DFT results

## RaSr2(O2)3 in P-1
DFT (r2SCAN) results
E_form: -2.0 eV/atom

## HgCoVTi in P4/nmm
DFT (r2SCAN) results
bulk modulus K: 125 GPa